{"formula": "γs-lithium iron orthosilicate", "xc": "r²SCAN+U shifted to the HSE06 gap", "absorption threshold for vertical transitions at α = 1 μm⁻¹ [eV]": 4.05, "calculated optical absorption onset relative to Eg [eV]": 0.41, "absorption threshold for vertical transitions at α = 10 μm⁻¹ [eV]": 6.20, "589 nm absorption coefficient due to k-conserving transitions [per μm]": 0.00, "theoretical maximum power conversion efficiency of a 0.5 μm thick solar cell from direct absorption [%]": 0.1}
{"formula": "La3RuIn", "sg": "P-1", "xc": "r2SCAN", "average volume per atom [A^3/atom]": 29}